DFT results

Formula, System, Method, Volume per atom [Å³ per atom]
zeta-Fe2N-type W2C, ε_biax = -1.6% in the (001) plane, MACE-MPA-0 (machine-learned potential), 12.5